| compound | case | theory | remark | E_B(Zr 3d5/2) (adsorbate-free surface E_vac = 0, calibrated to one experimental line) [eV] |
|---|---|---|---|---|
| OH-terminated m-ZrO2(-111) (4.5 bridging OH nm⁻²) | surface Zr atom (bonded to 6 O, and to Cl of the adsorbate; 1.5 Å below the adsorbate-free surface's top heavy atom) beside intact adsorbed SiH2Cl2, surface coverage 0.75 nm⁻² | PBEsol ΔSCF on r2SCAN+rVV10 geometries | its lab check passed, but had no case like this; its calibration, in a metal, may not carry over; at best metastable, as a reacted form is lower; a bond of the surface opens; less sure for a transition metal in a compound | 185.90 |